DFT results

When Ba2BiO4 [I4/mmm] (temperature: 300) is calculated with self-consistent phonons (a learned potential corrected by r2SCAN, on DFT's structure as the potential relaxed it when warm), the static ω_min in the supercell (SCPH, r2SCAN-corrected ML potential, T = 300 K) is -83 cm⁻¹, the static frequency of the softest cell-doubling mode at 300 K (SCPH, r2SCAN-corrected potential) is -83 cm⁻¹, the static frequency of the lowest Γ-point optical phonon at 300 K from SCPH with an r2SCAN-corrected potential is 66 cm⁻¹, the anharmonicity score σ^A with quantum zero-point fluctuations at 300 K from SCPH using an r2SCAN-corrected machine-learned potential is 0.41, the equilibrium volume at 300 K (SCPH, r2SCAN-corrected MLIP) is 18.62 Å³ per atom and the SCPH anharmonicity σ at T = 300 K excluding zero-point fluctuations (interatomic potential corrected to the r2SCAN level) is 0.40. We ran DFT (PBEsol) on CoNi2Si6(031) surface [Cmcm] (spin-unpolarized) and found that its specific surface energy is 1.6 J m⁻². We ran DFT (r2SCAN) on LaIrPt2Si [P4mm] and found that its compression modulus is 165 GPa. We ran DD-RSH-CAM with spin-orbit coupling on Li2MgSe2 [P3m1] and found that its calculated band gap is 4.0 eV. We ran r2SCAN+rVV10 on InGaAlSb3 [Imm2] and found that its shear modulus G is 29 GPa and its Young's modulus is 73 GPa. When Ga6ON5 [P3m1] is calculated with r2SCAN, from the optical spectrum, the free-carrier plasma energy is 2.13 eV. When Na2Zn17 [R-3m] (wavelength: 633, thickness: 10) is calculated with PBEsol, for the best-conducting or the mean polarisation, the energy of the first plasmon for the polarisation of highest conductivity or averaged over polarisations is 11.27 eV. When ZnCoS2 [P-4m2] is calculated with r2SCAN+rVV10, the formation energy per atom is -0.7 eV per atom. When CrSiS3 [C2/m] is calculated with hybrid DFT (HSE06), the calculated band gap is 2.3 eV. We ran r2SCANh on NaCdBSe3 [P-1] and found that its calculated band gap is 2.7 eV. When sulvanite Cu3NbTe4 [P-43m] is calculated with hybrid DFT (HSE06), the calculated band gap is 1.6 eV. When perovskite MnVO3 [Pnma] is calculated with r2SCAN+U, the max. atomic moment is 4.14 Bohr magnetons, the spontaneous magnetization is 0.00 T and the min(E_non-FM) − EFM is -10 meV per magnetic atom. When RhSbSe [P213] is calculated with DFT (r2SCAN), the formation energy per atom is -0.6 eV per atom. We ran hybrid DFT (HSE06) on ilmenite-type zinc metastannate and found that its a-axis lattice thermal conductivity at 300 K (BTE, HSE06) is 7.26 W/m-K, its lattice thermal conductivity along the b axis at 300 K from the Boltzmann transport equation with HSE06 is 7.26 W/m-K, its κL,c (300 K, BTE, HSE06) is 5.06 W/m-K, its Λ50 at 300 K (phonon BTE, HSE06) is 40.8 nm, its mean lattice contribution to the thermal conductivity at 300 K with all elements monoisotopic (Boltzmann equation, HSE06) is 6.59 W/m-K and its 4ph share of the total scattering rate of heat-carrying phonons at 300 K (HSE06 phonon BTE) is 12.6 %. When CaB4 [P4/mbm] is calculated with phonons alone in r2SCAN, at 300 K, the mean free path of conduction electrons at 300 K with the r2SCAN meta-GGA is 14.0 nm. We ran hybrid DFT (HSE06) on NiTaO4 [I41md] (temperature: 300) (remark: without scattering by spins) and found that its lattice contribution to the thermal conductivity at 300 K, maximum over all directions (Boltzmann transport, HSE06) is 13.20 W/m-K, its mean lattice contribution to the thermal conductivity at 300 K with all elements monoisotopic (Boltzmann equation, HSE06) is 10.75 W/m-K, its a-axis lattice thermal conductivity at 300 K (BTE, HSE06) is 9.44 W/m-K, its lattice thermal conductivity along the b axis at 300 K from the Boltzmann transport equation with HSE06 is 9.44 W/m-K and its κL,c (300 K, BTE, HSE06) is 13.20 W/m-K.